Computed values

According to r²SCAN, Zr4AlSn in I422, #97 has a ρ(300 K) of 50 uOhm cm.